| Compound | System | Functional | Remark | Dopant scattering potential for electrons (rms matrix element times cell volume, between states 1.74 Å⁻¹ apart and 0.00 eV from the band edge) [eV Å³] |
|---|---|---|---|---|
| cubic BN (F-43m) with O/(O+N) = 6.25% (5.3×10²¹ cm⁻³) | periodic array of neutral dopants, at the undoped r2SCAN lattice, no spin-orbit coupling | TASK on r2SCAN geometries | not checked against measurements | 83 |